First-principles data

AFQMC on cohesion (against r2SCAN+rVV10) gives monoclinic LiBeN (P21/c) an auxiliary-field quantum Monte Carlo correction to the cohesive energy of -0.13 eV/atom.